We ran optB88-vdW on trigonal PbSiCSn in P3m1, No. 156 (on the lattice of GeSiCSn) (remark: doubtful: the average over energy may be far from the value at the Fermi level itself, and can even change the other way) and found that its mean density of states in a window of roughly ±0.2 eV centred on EF is 0.269 states/eV per atom. We ran AM05 on trigonal Mn2NCl in P3m1, No. 156 (on the lattice of Co2NCl) and found that its mean density of states in a window of roughly ±0.2 eV centred on EF is 0.785 states/eV per atom, its Fermi-surface average of vF is 1.964 10⁵ m/s, its spin polarization near the Fermi level is 58.76 % and its highest spin magnetic moment among all atomic sites is 2.900 Bohr magnetons. We ran LDA+SOC on monoclinic GaB2N2Sb in Cm, No. 8 and found that its mean density of states in a window of roughly ±0.2 eV centred on EF is 0.302 states/eV per atom. We ran LDA on Ni2Cu3Al5 in P4/mmm (+4.5% shear strain between [001] and [100]) and found that its mean density of states in a window of roughly ±0.2 eV centred on EF is 0.212 states/eV per atom, its energy relative to the unstrained structure is 9.117 meV atom⁻¹ and its shear stress σs is 5.427 GPa. We ran LDA on tetragonal Na2Al2SiAs in P4mm, No. 99 (remark: doubtful) and found that its mean density of states in a window of roughly ±0.2 eV centred on EF is 0.289 states/eV per atom. We ran PBEsol on monoclinic LiZr2S4 in C2/m, No. 12 (-3.6% biaxial strain in the (100) plane, other dimensions held) and found that its mean density of states in a window of roughly ±0.2 eV centred on EF is 0.268 states/eV per atom, its energy relative to the unstrained structure is 29.60 meV atom⁻¹ and its mean in-plane normal stress in the tension-positive convention is -7.263 GPa. We ran r2SCAN on Ti4AlC2Bi in P-6m2 and found that its mean density of states in a window of roughly ±0.2 eV centred on EF is 0.413 states/eV per atom. We ran LDA on Ag2Cu2Al in Immm and found that its mean density of states in a window of roughly ±0.2 eV centred on EF is 0.274 states/eV per atom. When tetragonal Ba2TiRuO6 in P4/mmm, No. 123 (-1.5% biaxial strain in the (001) plane, other dimensions held) is calculated with LDA, the mean density of states in a window of roughly ±0.2 eV centred on EF is 0.367 states/eV per atom. We ran PBEsol on orthorhombic CaS3 in Pmm2, No. 25 (remark: doubtful) and found that its mean density of states in a window of roughly ±0.2 eV centred on EF is 0.159 states/eV per atom. We ran PBEsol on Mg2ScPO2 in I4/mmm (at 4 GPa) and found that its mean density of states in a window of roughly ±0.2 eV centred on EF is 0.018 states/eV per atom. When MnFeGaAs in P21 (+1.5% biaxial strain in the (010) plane) is calculated with PBEsol, the mean density of states in a window of roughly ±0.2 eV centred on EF is 0.663 states/eV per atom, the spin polarization near the Fermi level is -58.00 %, the highest spin magnetic moment among all atomic sites is 2.002 Bohr magnetons, the energy relative to the unstrained structure is 4.707 meV atom⁻¹ and the mean in-plane normal stress in the tension-positive convention is 3.970 GPa. We ran PBEsol on anti-CdI2-type Ta2C (-1.5% biaxial strain in the (0001) plane) (remark: doubtful: the k-mesh, or the interpolation on it, may be too coarse) and found that its mean density of states in a window of roughly ±0.2 eV centred on EF is 0.224 states/eV per atom and its Fermi-surface average of vF is 3.960 10⁵ m/s. When tetragonal WCu in P4/nmm, No. 129 (+1.6% biaxial strain in the (100) plane) is calculated with LAK, the mean density of states in a window of roughly ±0.2 eV centred on EF is 0.525 states/eV per atom, the Fermi-surface average of vF is 4.073 10⁵ m/s, the energy relative to the unstrained structure is 4.302 meV atom⁻¹ and the mean in-plane normal stress in the tension-positive convention is 3.539 GPa. When MnVCS in P3m1 (+2.4% biaxial strain in the (0001) plane, other dimensions held) is calculated with PBE, the mean density of states in a window of roughly ±0.2 eV centred on EF is 0.684 states/eV per atom, the spin polarization near the Fermi level is -22.62 % and the highest spin magnetic moment among all atomic sites is 2.371 Bohr magnetons. We ran r2SCAN on Sb2GaP2As in P3m1 (on the lattice of In2GaP2As) and found that its mean density of states in a window of roughly ±0.2 eV centred on EF is 0.402 states/eV per atom. We ran SCAN on trigonal ReMoS2Se2 in P3m1, No. 156 and found that its mean density of states in a window of roughly ±0.2 eV centred on EF is 0.442 states/eV per atom. We ran rev-vdW-DF2 on tetragonal NbMoRu6 in P4/mmm, No. 123 (+3% biaxial strain in the (001) plane) and found that its mean density of states in a window of roughly ±0.2 eV centred on EF is 1.075 states/eV per atom, its energy relative to the unstrained structure is 29.50 meV atom⁻¹ and its mean in-plane normal stress in the tension-positive convention is 10.52 GPa. We ran LDA on hexagonal Ag3Sn in P-6m2, No. 187 (at 7.5 GPa) and found that its mean density of states in a window of roughly ±0.2 eV centred on EF is 0.257 states/eV per atom and its Fermi-surface average of vF is 12.36 10⁵ m/s. We ran r2SCAN+rVV10 on trigonal ZrMoCN in P3m1, No. 156 (-1.5% uniaxial strain along [0001]) and found that its mean density of states in a window of roughly ±0.2 eV centred on EF is 0.637 states/eV per atom and its Fermi-surface average of vF is 3.182 10⁵ m/s. When tetragonal BaHfZn2 in P4/mmm, No. 123 (-2% uniaxial strain along [110]) is calculated with PBE, the mean density of states in a window of roughly ±0.2 eV centred on EF is 0.596 states/eV per atom, the Fermi-surface average of vF is 4.202 10⁵ m/s, the energy relative to the unstrained structure is 2.312 meV atom⁻¹ and the σ_uniaxial (tensile > 0) is -1.511 GPa. We ran LAK on tetragonal CoCuAl2 in P4/mmm, No. 123 and found that its mean density of states in a window of roughly ±0.2 eV centred on EF is 0.442 states/eV per atom. We ran WC on rock salt CeS (on the lattice of LaS) (remark: doubtful) and found that its mean density of states in a window of roughly ±0.2 eV centred on EF is 3.135 states/eV per atom and its spin polarization near the Fermi level is 66.83 %. When monoclinic Na2CrFeF6 in C2/m, No. 12 is calculated with PBE, the mean density of states in a window of roughly ±0.2 eV centred on EF is 0.437 states/eV per atom, the spin polarization near the Fermi level is -22.99 % and the highest spin magnetic moment among all atomic sites is 3.285 Bohr magnetons. When orthorhombic ordered W0.5Mo0.5 in Imma, No. 74 (+2.4% uniaxial strain along [010], other dimensions held) is calculated with PBEsol, the mean density of states in a window of roughly ±0.2 eV centred on EF is 0.545 states/eV per atom, the energy relative to the unstrained structure is 12.96 meV atom⁻¹ and the σ_uniaxial (tensile > 0) is 11.00 GPa. When Pd3Ag in I4/mmm is calculated with PBE, the mean density of states in a window of roughly ±0.2 eV centred on EF is 1.271 states/eV per atom and the Fermi-surface average of vF is 2.502 10⁵ m/s. We ran r2SCAN on ZrCo3B2 in P6/mmm and found that its mean density of states in a window of roughly ±0.2 eV centred on EF is 0.446 states/eV per atom. We ran rev-vdW-DF2 on orthorhombic Ag2CuSn in Pmm2, No. 25 and found that its mean density of states in a window of roughly ±0.2 eV centred on EF is 0.256 states/eV per atom. We ran r2SCAN on BeAg2SiC2 in P-6m2 and found that its mean density of states in a window of roughly ±0.2 eV centred on EF is 0.244 states/eV per atom. We ran PBEsol on orthorhombic Ba3Al2Si2 in Immm, No. 71 (-0.5% biaxial strain in the (001) plane) and found that its mean density of states in a window of roughly ±0.2 eV centred on EF is 0.533 states/eV per atom, its energy relative to the unstrained structure is 0.436 meV atom⁻¹ and its mean in-plane normal stress in the tension-positive convention is -0.385 GPa. We ran r2SCAN on orthorhombic ordered IrGe0.5Si0.5 in Pmn21, No. 31 (-3% uniaxial strain along [100]) and found that its mean density of states in a window of roughly ±0.2 eV centred on EF is 0.385 states/eV per atom. We ran WC on rhombohedral ordered Si0.5Sn0.5 in R-3m, No. 166 and found that its mean density of states in a window of roughly ±0.2 eV centred on EF is 0.240 states/eV per atom.